TaPt₂S₂Se₄ [Cm], neutral vacancy on the platinum sublattice (V_Pt) (next to 1 S and 5 Se), 27-atom supercell by HSE12 -> density of states within about 0.4 eV of the Fermi level 0.171 states/eV per atom
Pd₃Te₂Se₂ [Cm] by r2SCAN+SOC -> density of states within about 0.4 eV of the Fermi level 0.488 states/eV per atom
Na₂CoSe₂ [Ibam] by DFT (r2SCAN) (remark: not the ground state) -> density of states within about 0.4 eV of the Fermi level 0.129 states/eV per atom, spin polarisation near the Fermi level -63.77 %, largest spin moment on one atom 2.412 μB
Sr₂Zn₃InAl₄ [P4̄m2], neutral vacancy on the zinc sublattice (V_Zn) (4-fold site), 30-atom supercell by DFT (PBEsol) -> density of states within about 0.4 eV of the Fermi level 0.358 states/eV per atom
TaNbSi₂P₂ [P4mm], neutral vacancy on the silicon sublattice (V_Si), 24-atom supercell by hybrid DFT (HSE06) -> density of states within about 0.4 eV of the Fermi level 0.251 states/eV per atom
Cd₄S₃Se [Pmmm] by DFT (LDA) -> density of states within about 0.4 eV of the Fermi level 0.278 states/eV per atom
Ca2AgZn3Sn4 [P-4m2], neutral Sn vacancy (site 1 of 3), 30-atom cell by r2SCAN+rVV10 (remark: doubtful: a label or description may not fit the structure that was computed) -> density of states within about 0.4 eV of the Fermi level 0.327 states/eV per atom
Zr₅Sn₃Si [P6₃/mcm], tin-site antimony (Sb_Sn), 1/12 substitution by DFT (PBEsol) -> density of states within about 0.4 eV of the Fermi level 0.558 states/eV per atom
La₂Ir₃CuP₄ [P4̄m2] by DFT (PBEsol) -> density of states within about 0.4 eV of the Fermi level 0.428 states/eV per atom
HfN [P6₃/mmc], neutral vacancy on the hafnium sublattice (V_Hf), 36-atom supercell by DFT (r2SCAN) -> density of states within about 0.4 eV of the Fermi level 0.230 states/eV per atom
In₃Se₂S₂ [R3m], sulfur-site phosphorus (P_S) (site 1 of 2), 1/8 substitution by hybrid DFT (HSE06) -> density of states within about 0.4 eV of the Fermi level 0.127 states/eV per atom
Pd₃Se₄ [R3̄m], selenium-site sulfur (S_Se) (site 1 of 2), 1/16 substitution by HSE06+D3(BJ) -> density of states within about 0.4 eV of the Fermi level 0.295 states/eV per atom
Ca₂TiPt₃Si₄ [C222], platinum-site cobalt (Co_Pt) (4-fold site), 1/9 substitution by r2SCAN+rVV10 -> density of states within about 0.4 eV of the Fermi level 0.503 states/eV per atom
Ru₄NiAl₄Ge [Cm] by DFT (PBEsol) -> density of states within about 0.4 eV of the Fermi level 0.329 states/eV per atom, highest zone-centre vibration of the computed cell 367.6 cm⁻¹, energy of mixing from Ru4NiGe5 and Ru4NiAl5 in the C2/m structure -54.04 meV/atom
BaPd₄SnP₂ [P4/mmm] by DFT (r2SCAN) -> density of states within about 0.4 eV of the Fermi level 0.538 states/eV per atom
NiTa₂S₆, neutral vacancy on the sulfur sublattice (V_S) (next to 1 Ni and 2 Ta) in a sheet, 27-atom supercell by AM05 -> density of states within about 0.4 eV of the Fermi level 0.274 states/eV per atom